DFT results

F_O in amorphous Ga-Zn oxide (Ga:Zn = 1:5), avg. over sites by HSE06 (remark: a learned potential made the glass; not checked against measurements) -> incorporation energy of ½F₂ into the O vacancy (initial charge 0, final charge +1, Fermi energy at the CBM, negative if exothermic) -3.93 eV, incorporation energy of ½F₂ into the O vacancy (initial charge +2, final charge +1, Fermi energy at the CBM, negative if exothermic) -4.80 eV
gas-phase dissociative ionization e⁻ + ZnMeEt → ZnMe⁺ + C2H5 + 2 e⁻ by CCSD(T)//ωB97X-D3(BJ) (remark: not checked against measurements) -> thermochemical threshold at 0 K 10.24 eV
pair of neutral F and Fe atoms in vacuum, lowest-energy electronic solution found, head-on encounter, energy as E_CM by scalar-relativistic Hartree-Fock (remark: not checked against measurements) -> minimum internuclear distance at a collision energy of 1 eV 1.390 angstrom, minimum internuclear distance at a collision energy of 3 eV 1.335 angstrom, minimum internuclear distance at a collision energy of 10 eV 1.207 angstrom, minimum internuclear distance at a collision energy of 30 eV 1.021 angstrom, minimum internuclear distance at a collision energy of 100 eV 0.765 angstrom, minimum internuclear distance at a collision energy of 300 eV 0.565 angstrom
the reaction RuO(dmpd)* → Ru(dmpd)* + O* on Ru(0001), dmpd: 2,4-dimethylpentadienyl by RPBE//rev-vdW-DF2 (remark: the barrier may be far too high, as the path may not begin at the reactant's lowest pose) -> E_a from the adsorbed reactant 0.10 eV
Nb/N co-substituted tetragonal ZrO₂ of space group P42/nmc, with Nb on 6.25% of cation sites and N on 3.12% of anion sites, stress-free, Zr₃₀Nb₂O₆₂N₂ SQS supercell, one configuration by HSE06 (remark: not checked against measurements) -> shortest lattice parameter of the pseudocubic cell 5.074 angstrom, pseudocubic lattice parameter b_pc, with a_pc ≤ b_pc ≤ c_pc 5.075 angstrom, longest edge of the pseudocubic cell 5.215 angstrom
clean (100)-oriented MgO surface, surface O atom (bonded to 4 Mg, and to Hf of the adsorbate; 0.4 Å above the adsorbate-free surface's top heavy atom) beside intact adsorbed Hf(NMe2)4, adsorbed at an areal density of 0.71/nm² by r²SCAN+rVV10 -> minimum bond distance r_min(O–Mg) 2.16 angstrom, d_max(O–Mg) 2.24 angstrom, d(O–Hf_ads) 2.23 angstrom
monoclinic (P21/c) Hf0.5Zr0.5O2 with Ga on 6.25% of the cation sites and compensating vacancies on 1.56% of the O sites, clamped to the polar phase's (001) plane at +1% biaxial strain, in its own lowest orientation, one quasi-random Hf15Zr15Ga2O63 cell by r2SCAN (remark: not checked against measurements) -> tr(ε^S)/3 (static, relative) 18.5, clamped static ε_⊥ with the long axis and the twofold axis in-plane 21.1, one third of the trace of the optical dielectric tensor 4.63, ε_min^S (static, smallest principal value) 15.6, intermediate principal value of the clamped static dielectric tensor 18.6, largest principal low-frequency dielectric constant, clamped (fixed strain) 21.3
gallium nitride (GaN), Fᵢ–Fᵢ, charge -2, atom: N with 4 Ga at 1.87 to 2.05 Å, 2.5 Å from the defect by PBEsol ΔSCF on r²SCAN geometries (remark: such values missed their lab check) -> N 1s binding energy shift with respect to the pristine bulk -2.20 eV
the aqueous equilibrium [Co(H2O)6]³⁺ + C6H4N3⁻ ⇌ [Co(C6H4N3)(H2O)5]²⁺ + H2O, ligand, in any protonation state: benzotriazole by LC-ωPBE-D3(BJ)/SMD//B3LYP-D4 with no outer waters (remark: the same calculation in ωB97M-V/SMD missed its lab check; the method's mean absolute error on like measurements is 8.8 log units; a ligand is largely a radical, so the oxidation state is only formal) -> log₁₀ K_bind (25 °C) 25.1
substitutional S at a top-layer Al site of the Al/Ni-terminated NiAl(110) surface, off-site relaxation of S by RPBE on rescaled rev-vdW-DF2 geometries (remark: the same calculation in rev-vdW-DF2 missed its lab check on pure metals) -> substitutional formation energy E_f (μ_S from gaseous H₂S minus H₂, μ_Al from bulk solid Al) 0.94 eV, impurity segregation energy, E(this site) − E(same site type 4.2 Å deep) -1.91 eV
CH₃NH₂ on Si-terminated CoSi₂(111) by detailed balance with unit sticking on RPBE//rev-vdW-DF2 (remark: the same calculation in rev-vdW-DF2 missed its lab check on binding energies) -> log10 k_des (s⁻¹) at 200 °C 11.4, log10 k_des (s⁻¹) at 300 °C 12.2, log10 k_des (s⁻¹) at 400 °C 12.8
indium gallium zinc oxide (InGaZnO₄) (P2/m, monoclinic), Ga(Zn)–N(O), Ga and Zn ordered in rows, charge +1, spin 1/2, on the O site with 2 Ga and 2 Zn at a mean 2.03 Å, about Cs symmetry, nucleus: O with 2 Ga at 1.91 Å and 1 Zn at 2.02 Å, 2.88 Å from the atom with the most spin by PBEsol on HSE06 geometries -> isotropic ¹⁷O hyperfine constant A_iso -8.88 MHz, ¹⁷O dipolar hyperfine coupling T (A∥ = a_iso + 2T) -4.20 MHz, ¹⁷O quadrupole coupling constant 4.19 MHz, Voronoi spin population of the atom 0.024 electrons
loss of one H atom from adsorbed CH₃N to the Ir(111) surface, leaving CH₂N* and H* by harmonic transition-state theory on r²SCAN+rVV10//rev-vdW-DF2 (remark: the same calculation in rev-vdW-DF2 missed its lab check on barriers) -> decadic logarithm of the forward rate coefficient in s⁻¹ at 200 °C 4.3, decadic logarithm of the forward rate coefficient in s⁻¹ at 300 °C 5.8, decadic logarithm of the forward rate coefficient in s⁻¹ at 400 °C 6.9, lg(k_rev/s⁻¹) at 300 °C, site-normalised, unit coverages 5.2
breakup of a free Mo(NH₂) molecule into atomic molybdenum and NH₂⁻ on electron capture by B2GP-PLYP-D3(BJ)//ωB97X-D3(BJ) (remark: not checked against measurements; a structure keeps a stray imaginary mode) -> thermochemical threshold at 0 K 2.12 eV
gaseous MoO2(OMe)2, name: dimethoxodioxomolybdenum by binary-encounter-Bethe (BEB) theory on Hartree-Fock orbitals with an ωB97M-V threshold (remark: not checked against measurements; Hartree-Fock's electronic state may differ from DFT's) -> σ_max (total electron-impact ionization) 14.1 Å², incident electron energy at maximum ionization cross section 94 eV
Si(111), with one H on each top Si atom, reaction Si-H* + Hf(NEtMe)4 → Si-Hf(NEtMe)3* + HNEtMe (ligand exchange on a hydrogen-ended surface), 1.15 nm² cell by rev-vdW-DF2//r²SCAN+rVV10 (remark: not checked against measurements) -> overall barrier height, largest energy difference between any state and a later, higher one, counting desorption 0.74 eV